GeAsP in P21, monoclinic by r2SCAN and r2SCAN+rVV10 → highest polar longitudinal frequency 375 cm-1
RbZrS2F in P21/m, monoclinic, T = 300 K by r2SCAN+rVV10 → lattice thermal conductivity (a) 1.1 W/(m K), lattice thermal conductivity (b) 3.1 W/(m K), lattice thermal conductivity (c) 0.59 W/(m K)